DFT results

| Compound | Symmetry | Case | Theory | Remark | Result |
|---|---|---|---|---|---|
| Zr2CCl2 | P-3m1 | - | r²SCAN+rVV10 | - | density 4.82 g/cm3; formation energy ΔE_cp relative to the most competing phases -129 meV atom⁻¹; crystal binding energy relative to isolated atoms 6.25 eV/atom; N(E_F) 0.28 per eV per atom |
| inverse spinel dilithium nickel tetrafluoride | P4122, No. 91 | - | DFT (r2SCAN) | the magnetic order is undecided | total magnetic moment per atom 0.00 μB per atom |
| Li2CoO3 | C2/m | - | r²SCAN+U | - | V/N 8.5 Å^3/atom |
| Cu9 La2 Zn8 | R-3m, No. 166 | - | DFT (r2SCAN) | - | E_f -0.20 eV/atom |
| Cr3F8 | Pm | - | r²SCAN+U | - | density 3.37 g/cm3; formation energy ΔE_cp relative to the most competing phases 49 meV atom⁻¹ |
| F6 Ni1 Pd1 Rb2 | I4/mmm, No. 139 | transition: Néel | r²SCAN+U fit to orders, Monte Carlo | - | T_N from exchange constants fitted to spin-configuration energies 29 K |
| Al1 Ge2 O6 Rb1 | C2/m, No. 12 | - | DFT (r2SCAN) | - | V/N 14.3 Å^3/atom |
| Li6 Mg4 O7 | R-3m, No. 166 | - | PBEsol, at 300 K with vibrations | - | mean atomic volume at T = 300 K from the PBEsol functional with lattice vibrations 8.77 Å^3/atom |